Computed values

crystal & symmetry & functional & minimum copper–zinc bond distance d_min [Å] & minimum gold–zinc bond distance d_min [Å] \\
\hline
Cu-Au-Zn compound Cu4Au3Zn4 & Immm, orthorhombic & r2SCAN & 2.53 & 2.71 \\